First-principles data

AM05 gives HgZnSeTe (R3m) a calculated gap between filled and empty levels of 0.000 eV.
HSE06 predicts that In3Ga3As2Sb4 (P3m1) (remark: doubtful) has a calculated gap between filled and empty levels of 0.016 eV.
HSE06 gives gallium at the aluminum position (GaAl) in Al2BiSbO8 (Cmmm) (1/4 substitution) a calculated gap between filled and empty levels of 1.984 eV.
BLYP predicts that niobium at the copper position (NbCu) in delafossite LaCuO2 (R-3m) (1/8 substitution) has a calculated gap between filled and empty levels of 0.319 eV.
RS-DDH gives oxygen at the boron position (OB) (site 1 of 5) in magnesium heptaboride (C2/m) (1/56 substitution) a calculated gap between filled and empty levels of 0.434 eV, a net spin moment of the cell of 1 μB and a largest spin moment on one atom of 0.100 μB.
PBEsol gives nickel at the copper position (NiCu) in SrYCuSeTe2 (Cmcm) (1/6 substitution) a calculated gap between filled and empty levels of 0.000 eV.
HSE06 gives the indium gallium antimonide In4Ga3Sb7 (Cm) a calculated gap between filled and empty levels of 0.091 eV.
HSE06+D3(BJ) predicts that phosphorus at the oxygen position (PO) in AsOF (P2_1/c) (with 12.5% phosphorus) has a calculated gap between filled and empty levels of 2.179 eV, a net spin moment of the cell of 1 μB and a largest spin moment on one atom of 0.382 μB.
r2SCAN gives silicon at the gallium position (SiGa) (site 3 of 5) in In2Ga5P3Sb4 (P1) (1/15 substitution) a calculated gap between filled and empty levels of 0.000 eV.
WC gives a neutral missing silicon atom (VSi) in tantalum ruthenium silicide Ta2RuSi2 (C2/m) (30-atom supercell) a calculated gap between filled and empty levels of 0.000 eV.
HSE06 gives a neutral missing boron atom (VB) in Ga4BAs4Sb (R3m) (40-atom supercell) a calculated gap between filled and empty levels of 0.000 eV.
r2SCAN gives sulfur at the bromine position (SBr) (5-fold site) in Rb2HfClBr5 (I4mm) (1/20 substitution) a calculated gap between filled and empty levels of 1.263 eV.
AM05 predicts that Al substituting for Pb in α-PbO2 (Pbcn) (1 in 8) has a calculated gap between filled and empty levels of 0.000 eV.
HSE06 gives a neutral missing gallium atom (VGa) (next to 2 N) in Ga4NPAs2 (Amm2) (32-atom supercell) a calculated gap between filled and empty levels of 0.000 eV.
HSE06 predicts that carbon at the nitrogen position (CN) (site 3 of 4) in scandium aluminum nitride Sc5Al3N8 (R-3m) (with 12.5% carbon) has a calculated gap between filled and empty levels of 0.000 eV.
DD-r²SCANH gives gallium at the lead position (GaPb) in lithium lead bromide LiPbBr3 (P2_1/m) (1/6 substitution) a calculated gap between filled and empty levels of 2.349 eV, a net spin moment of the cell of 1 μB and a largest spin moment on one atom of 0.413 μB.
LDA predicts that a neutral missing tellurium atom (VTe) in Ge6SSe4Te (P3m1) (48-atom supercell) has a calculated gap between filled and empty levels of 0.082 eV.
PBEsol predicts that a neutral missing antimony atom (VSb) (site 1 of 3) in In5PAsSb3 (Imm2) (30-atom supercell) has a calculated gap between filled and empty levels of 0.000 eV.
mBEEF gives vanadium at the silicon position in hexagonal tungsten disilicide (1/18 substitution) (remark: doubtful: the moment doesn't fit the electron count, so bands are partly filled on this k-mesh) a calculated gap between filled and empty levels of 0.000 eV.
PBEsol predicts that nickel at the copper position (NiCu) (site 1 of 3) in Cu3Ga3Se2Te4 (C2) (1/6 substitution) (remark: doubtful: the moment doesn't fit the electron count, so bands are partly filled on this k-mesh) has a calculated gap between filled and empty levels of 0.000 eV.
BEEF-vdW predicts that a neutral aluminum-on-arsenic antisite defect (AlAs) (site 2 of 4) in Al7P3As4 (R3m) (56-atom supercell) has a calculated gap between filled and empty levels of 0.000 eV.
PBEsol predicts that platinum at the silver position (PtAg) (site 4 of 4) in Ag4HgGe2S7 (Cc) (1/8 substitution) has a calculated gap between filled and empty levels of 0.000 eV.
HSE06 predicts that Ge substituting for P (next to 4 Al) in In3Al3N4P2 (P1) (1 in 4) has a calculated gap between filled and empty levels of 0.000 eV.
TM gives the cadmium mercury telluride Cd2Hg3Te5 (Cm) a calculated gap between filled and empty levels of 0.015 eV.